Simulation summary

Calculations on cubic SrZrO₃ (at 1.5 GPa) with PBE0@PBE yield a computed band gap of 5.96 eV.
Experimentally, CdSnO3 (R-3) has a band gap of 3.07 eV (ilmenite). Calculations on rhombohedral CdSnO₃ with HSE06@PBE yield a computed band gap of 2.68 eV.
With DFT (PBEsol), we obtain for TiSiN₂O [Cc, monoclinic] a computed band gap of 2.51 eV.
As measured, HfN (Fm-3m) has a band gap of 0 eV (a metal, no gap). With DFT (PBE), we obtain for rock-salt HfN [Fm3̄m, cubic] a computed band gap of 0.00 eV.
With r2SCAN meta-GGA, we obtain for ZrNbRu₂Si₂ [Pm, monoclinic] (+1% biaxial strain in the (010) plane) a computed band gap of 0.00 eV.
With DFT (PBEsol), we obtain for LaBiAl₂O₆ [P4₂/mcm, tetragonal] (-3% biaxial strain in the (001) plane) a computed band gap of 2.65 eV.
With DFT (PBEsol), we obtain for NbWO₄ [Cmmm, orthorhombic] (+1.6% uniaxial strain along [010], other dimensions held) a computed band gap of 0.00 eV.
Calculations on YAgSTe [Pmm2, orthorhombic] with GLLB-SC yield a computed band gap of 1.02 eV.
With PBEsol0, we obtain for GeSi₃ [P3m1, trigonal] a computed band gap of 1.72 eV.
Calculations on Al₂PSb [R3m, rhombohedral] (on the lattice of Ga2PSb) with PBEsol+D3 yield a computed band gap of 0.42 eV.
Calculations on Sc₂GeSiO₇ [Cm, monoclinic] (+3% biaxial strain in the (001) plane, other dimensions held) with DFT (PBEsol) yield a computed band gap of 4.15 eV.
Calculations on SnSiO₄ [C2, monoclinic] with DFT (PBE) yield a computed band gap of 2.44 eV.